| Crystal | Symmetry | Case | Functional | Remark | Result |
|---|---|---|---|---|---|
| ZrHfO4 | Pc | Ti_Hf, polar orthorhombic phase, Hf and Zr in alternate (001) planes, charge -1, spin 1/2, about C1 symmetry, nucleus: O with 1 Ti at 2.03 Å and 2 Zr at 2.03 to 2.15 Å, 2.03 Å from the atom with the most spin | DD-PBE0 on HSE06 geometries | - | isotropic ¹⁷O hyperfine coupling a 3.08 MHz; axial ¹⁷O hyperfine coupling b (A∥ = a + 2b) -0.66 MHz; quadrupole coupling eQVzz/h of ¹⁷O 1.48 MHz; net spin on the atom (in its Voronoi cell) -0.003 electrons |
| Al | Fm-3m | pair of substitutional ruthenium atoms on the Al sublattice, 108-site supercell, pair separation 3.12 Å, lattice-site separation 2.82 Å, 4 common host neighbors | RPBE on rescaled r²SCAN geometries | the same calculation in r2SCAN missed its lab check on indium's pairs in Cu and Ag; takes r2SCAN's k-mesh correction, which is too large for this functional; the interaction reaches far, so further shells and periodic images may matter; may not be converged with the k-mesh | binding energy (positive if they attract) 0.201 eV |
| elementary step Ru(CH3)Cl3* + * → RuCl3* + CH3* on Al-terminated RuAl(100) | - | - | optB88-vdW//rev-vdW-DF2 | the same calculation in rev-vdW-DF2 missed its lab check; further bonds break past the saddle | activation barrier from the adsorbed reactant 1.04 eV |
| gaseous PF2Br | - | name: bromodifluorophosphine | binary-encounter-Bethe (BEB) theory on Hartree-Fock orbitals with an ωB97M-V threshold | not checked against measurements | total electron-impact ionization cross section at 12 eV 0.136 Å²; total electron-impact ionization cross section at 15 eV 1.05 Å²; total electron-impact ionization cross section at 20 eV 2.54 Å²; total electron-impact ionization cross section at 30 eV 5.04 Å²; total electron-impact ionization cross section at 50 eV 7.32 Å²; total electron-impact ionization cross section at 70 eV 7.95 Å² |
| an O vacancy in amorphous InGaZnO4 of low density (5.53 g/cm³) | - | 168-atom sample no. 4, Fermi level at the conduction band minimum, against ½O2 | HISS | a learned potential made the glass; not checked against measurements; corrected for the glass's own relaxation | lowest formation energy plus long-range migration barrier (charge +2) 5.00 eV |
| an isolated pair of neutral Zn and Bi atoms | - | lowest electronic state found, relative to the separate atoms | scalar-relativistic MP2 | not checked against measurements; lacks spin-orbit coupling, which matters here | interaction energy (1.1 Å apart) 131.5 eV; interaction energy (1.2 Å apart) 83.29 eV; interaction energy (1.3 Å apart) 53.26 eV; interaction energy (1.4 Å apart) 34.36 eV; interaction energy (1.5 Å apart) 22.27 eV; interaction energy (1.6 Å apart) 14.43 eV |
| NH2/NH-terminated amorphous Si3N4 (4.3 NH2/nm², 4.3 NH/nm²) | - | bis(2,4-dimethylpentadienyl)ruthenium adsorbed, 1.16 nm² surface unit cell, gas-phase pressure of 10 Pa | transition-state theory on rev-vdW-DF2//r²SCAN+rVV10 | not checked against measurements; one patch of a glass that a learned potential made; the slab has a lower form | log10 of the equilibrium fractional coverage by the intact molecule, ignoring reactions (250 °C) -7.6 |
| Mg_Ti in Ti(0001) (site depth 4.5 Å) | - | - | rev-vdW-DF2 | this method missed its lab check on pure metals; magnetic, but relaxed without spin | substitution energy (Mg taken from solid Mg, Ti returned to solid Ti) 0.43 eV |
| the reaction Mo(N(CH3)2)* → Mo* + N(CH3)2* on Si-terminated hexagonal MoSi2(10-11) | - | - | r²SCAN+rVV10//rev-vdW-DF2 | this method puts whole depositions too far uphill | reaction energy (each species adsorbed separately) 0.62 eV |
| β-Ga2O3 | C2/m | v_O–C_O center, ground-state configuration in each charge state | HSE06 | not checked against measurements | change in formation energy at a hydrostatic volume change of -1.5% (charge 0) 171 meV; change in formation energy at a hydrostatic volume change of +1.5% (charge 0) -181 meV; change in formation energy at -2% biaxial strain in the (001) plane (charge 0) 289 meV; change in formation energy at +2% biaxial strain in the (001) plane (charge 0) -401 meV; change in formation energy at -1% strain under uniaxial stress along [100] (charge 0) 68 meV; change in formation energy at +1% strain under uniaxial stress along [100] (charge 0) -80 meV |
| stepped Si(001)-(2×1) with rebonded SB steps, Cl-terminated except at the reaction site | - | reaction CH3* + H* → CH4(g) (recombinative desorption) at two neighbouring rebonded atoms at a step's foot (Ge-CH3 and Ge-H), 4.73 nm² supercell | HSE06-D3(BJ)//r²SCAN+rVV10 with a ωB97M-V cluster correction | r2SCAN+rVV10 missed its lab check on barriers; a state with two lone dangling bonds may have a lower, spin-polarized form | activation barrier 2.78 eV; reverse barrier (from the adsorbed products) 1.41 eV |
| Si2N2O on Si(001) | - | Si dangling bond (backed by three Si, a centre of the Pb family) near the interface, 0.8 Å into the Si from interface 1, total charge 0, reaction: Si-H + H′2 → Si-H′ + HH′ | r²SCAN+rVV10 + transition-state theory with a kT/h prefactor | one path at one site in one model; the same calculation in HSE06 missed its lab check | log10 of the zero-point-corrected forward rate per second (at 125 °C) -16.4; log10 of the zero-point-corrected forward rate per second (at 400 °C) -4.2; log10 of the zero-point-corrected reverse rate per second (at 125 °C) -17.7; log10 of the zero-point-corrected reverse rate per second (at 400 °C) -4.9 |
| OH-functionalized amorphous SiO2 at 4.1 OH/nm² | - | etch step (*O)3SiF + PF3(g) → (*O)2SiF2 + *OPF2 (PF3 breaking the Si-O back bond), Si site with initial bond lengths Si-F 1.58 Å and Si-O 1.60, 1.61, 1.63 Å, breaking the 1.63 Å bond, 1.45 nm² cell | HSE06-D3(BJ)//r²SCAN+rVV10 | one patch of a glass that a learned potential made; one site of one small amorphous model; the reference surface relaxed to a lower form; the surface is metastable, as it has a lower form | computed gap of the thin slab with its surface states (before the step) 7.36 eV; highest occupied level of the slab (before the step, relative to vacuum) -9.26 eV; lowest unoccupied level of the slab (before the step, relative to vacuum) -1.91 eV; computed gap of the thin slab with its surface states (at the transition state) 6.79 eV; computed gap of the thin slab with its surface states (with the products adsorbed) 6.70 eV |
| the gas-phase dissociation Sn(OH)4⁻ → Sn(OH)3 + OH⁻ | - | - | ωB97M-V//ωB97X-D3(BJ) | not checked against measurements | dissociation energy at 0 K 3.09 eV |
| hydroxylated α-Al2O3(0001), with 15.3 bridging OH per nm² | - | C atom (bonded to H, O and 2 C; C-O 1.43 Å, C-C 1.52 Å; one of 3 alike) of intact adsorbed Ti(OiPr)4, coverage 0.73 per nm² | r²SCAN ΔSCF on r²SCAN+rVV10 geometries | its lab check passed, but had no case like this | core-level C 1s binding energy (from the vacuum level of the adsorbate-free surface, calibrated to one measured line) 290.89 eV |
| elementary step Al(CH3CH(CH2)CH3)3Cl* + Ti(CH3)Cl2* → Al(CH3CH(CH2)CH3)2Cl* + Ti(CH3CH(CH2)CH3)(CH3)Cl2* on the Al termination of Al3Ti(110) | - | - | harmonic transition-state theory on RPBE//rev-vdW-DF2 | - | log10 of the forward rate constant in s⁻¹ (200 °C, per site at unit coverages) -4.2; log10 of the forward rate constant in s⁻¹ (300 °C, per site at unit coverages) -1.5; log10 of the forward rate constant in s⁻¹ (400 °C, per site at unit coverages) 0.4; log10 of the backward rate constant in s⁻¹ (300 °C, per site at unit coverages) -1.4 |
| CoSi2 | Fm-3m | Co_Si | PBEsol | - | local magnetic moment of the Co defect atom along the cell's 0.89 μB |
| GaN (P63mc) with Sn on 2.08% of the Ga sites (9.2×10²⁰ cm⁻³) | - | periodic array of neutral dopants, at the undoped r2SCAN lattice | r2SCAN | not checked against measurements | mean linear lattice strain if the cell were freed 0.348 %; lattice strain along c if the cell were freed 0.410 %; lattice strain perpendicular to c if the cell were freed 0.317 %; linear lattice strain per dopant density 3.80 Å³; computed change in the band gap from the dopants' lattice strain alone -0.073 eV |
| a-Ga-Zn-O (Ga:Zn = 1:5) containing an Cl_i defect | - | site where it sits as a chloride ion in charge state -1, Cl bonded to two Zn atoms at 2.29 and 2.41 Å, EF at the CBM, relative to ½Cl2 | DD-PBE0 | a learned potential made the glass; not checked against measurements; one site in one model | formation energy (charge -1) -2.35 eV |
| initially uncovered monoclinic-phase HfO2 (-111) facet following adsorption of 1.5 HBr per square nanometre | - | 1.31 nm² supercell | r²SCAN+rVV10 | - | highest occupied level of the slab (relative to vacuum) -6.74 eV; lowest unoccupied level of the slab (relative to vacuum) -2.55 eV |
| gaseous Ge(allyl)Cl3 | - | - | PBE0-D3(BJ) | - | shortest Ge-C distance (centre to ligand) 1.944 Å; longest Ge-C distance (centre to ligand) 3.741 Å; Ge-Cl distance (centre to ligand) 2.135 Å; intrinsic atomic orbital charge on the central Ge 1.03 e; Bader charge on the central Ge 1.84 e |
| gaseous BHEt | - | name: ethylhydridoboron | ωB97M-V//ωB97X-D3(BJ) | a ground state's spin is unsure | B 2p share of the extra electron's orbital in the relaxed anion 59 %; B 2s share of the extra electron's orbital in the relaxed anion 21 %; H 1s share of the extra electron's orbital in the relaxed anion 8 %; share of the extra electron's orbital in the relaxed anion that lies outside the free atoms' occupied shells 10 %; root-mean-square radius of the extra electron's orbital in the relaxed anion 2.0 Å |
| a 2-atom Ag cluster on Ru(0001), with a full layer of H in fcc hollows | - | lowest flat-lying form | r²SCAN+rVV10 | - | shortest Ag-Ag distance within the cluster 2.70 Å; shortest distance to a surface H atom 2.10 Å; net Bader charge on the cluster 0.40 e; net Hirshfeld spin moment on the cluster 0.0 μB; adhesion energy against the free cluster frozen in this shape (positive if bound) 2.52 eV |
| dimerized Si(100) (2×1) with a single Cl chemisorbed on every dimer atom | - | recoil ejection of Cl from the surface, chlorine at the very top of the slab, attached through 1 Cl–Si bond, recoiling perpendicularly outward, 0 K, 1.18 nm² cell | RPBE on r²SCAN geometries | the same calculation in r2SCAN missed its lab check on differences between elements' cohesive energies | frozen-atom removal energy (to take neutral Cl far away with every atom frozen) 3.78 eV |